Q: What does GGA-PBEsol give for a 2D form of Hf2Te3S3 (+3% biaxial strain in its plane)?
A: The work function Φ is 4.63 eV.

Q: What does HSEsol give for La2Y2Sc2O9 (P3m1)?
A: The calculated band gap Eg is 4.41 eV.

Q: What does GGA-PBEsol give for monoclinic GeSi2N4 (P21/m) (-0.8% uniaxial strain along [010])?
A: The calculated band gap Eg is 3.72 eV.

Task: estimate the PET-MAD-S 1.6 (machine-learned potential) result for monoclinic AgCu4As3S4 (Pm) (-1.5% biaxial strain in the (001) plane).
Answer: strain energy Es 2.565 meV/atom and avg. in-plane stress (+ = tension) -1.401 GPa